DFT results

CuTe2Cl in P21/c | r²SCAN+rVV10 | band gap pressure coefficient -67.8 meV/GPa | computed band-gap deformation potential dE_g/d ln V 1.43 eV | computed derivative of the smallest direct gap with respect to ln V 0.54 eV | bulk modulus of elasticity 21.1 GPa
Ba5Pt2O9 in P321 | DFT (r2SCAN) | band gap pressure coefficient 11.7 meV/GPa | computed band-gap deformation potential dE_g/d ln V -0.99 eV | computed derivative of the smallest direct gap with respect to ln V -1.27 eV | bulk modulus of elasticity 84.8 GPa
In3CrS6 in R3 | DFT (r2SCAN) | band gap pressure coefficient 22.5 meV/GPa | computed band-gap deformation potential dE_g/d ln V -1.94 eV | computed derivative of the smallest direct gap with respect to ln V -1.78 eV | slope of ln(magnetic moment) vs. ln(volume) 0.42 | bulk modulus of elasticity 86.3 GPa
KAgS in Pnma | r²SCAN+rVV10 | band gap pressure coefficient 91.3 meV/GPa | computed band-gap deformation potential dE_g/d ln V -1.35 eV | computed derivative of the smallest direct gap with respect to ln V -1.91 eV | bulk modulus of elasticity 14.8 GPa
Zn2MnTaO6 in P1 | r²SCAN+U | band gap pressure coefficient -24.4 meV/GPa | computed band-gap deformation potential dE_g/d ln V 4.18 eV | computed derivative of the smallest direct gap with respect to ln V 4.24 eV | slope of ln(magnetic moment) vs. ln(volume) 0.29 | bulk modulus of elasticity 171 GPa
alpha-hafnium molybdate | r²SCAN+rVV10 | band gap pressure coefficient -12.6 meV/GPa | computed band-gap deformation potential dE_g/d ln V 0.35 eV | computed derivative of the smallest direct gap with respect to ln V -0.09 eV | bulk modulus of elasticity 27.9 GPa
LiZnPSe4 in I-4 | r²SCAN+rVV10 | band gap pressure coefficient -62.7 meV/GPa | computed band-gap deformation potential dE_g/d ln V 1.86 eV | computed derivative of the smallest direct gap with respect to ln V 1.12 eV | bulk modulus of elasticity 29.6 GPa
Nb2O2(Se2O5)(SeO3)2 in Pc | DFT (r2SCAN) | band gap pressure coefficient -15.3 meV/GPa | computed band-gap deformation potential dE_g/d ln V 0.53 eV | computed derivative of the smallest direct gap with respect to ln V 0.38 eV | bulk modulus of elasticity 34.8 GPa